Calculated properties

According to SevenNet-0 (machine-learned potential), Ba2MgS2Cl2 (I4/mmm) has a bulk modulus of 35 GPa.